First-principles data

PET-OMat-S (machine-learned potential) gives CaLaZnCu (P3m1, #156) a K_0 of 43 GPa. GGA-PBEsol gives Ba2CaGeTe4 (P2/m) a K_0 of 38 GPa. GGA-PBEsol predicts that HfFe2Pd9 (P-3m1, #164) (remark: not the ground state) has a K_0 of 198 GPa. PET-OMat-S (machine-learned potential) predicts that Sc2InAl2N5 (C2/m) has a K_0 of 187 GPa. GGA-PBEsol gives HgZn5S4Te2 (R3, #146) a K_0 of 64 GPa. PET-MAD-S 1.6 (machine-learned potential) gives Rb2Li2SeTe (P4mm, #99) a K_0 of 22 GPa. PET-OMat-S (machine-learned potential) gives LaPtNi (Imma, #74) a K_0 of 116 GPa. PET-MAD-S 1.6 (machine-learned potential) gives MgHg3Ir2Cu6 (R3m, #160) a K_0 of 131 GPa. HSE predicts that Hf2Zr2Al3 (P6/mmm, #191) has a K_0 of 115 GPa. vdW-DF-cx predicts that Ca2PtO4 (Pbam) has a K_0 of 127 GPa. GGA-PBEsol predicts that BaAg2SiTe4 (I222) has a K_0 of 31 GPa. HSE predicts that PdIn2 (I4/mcm, #140) has a K_0 of 83 GPa.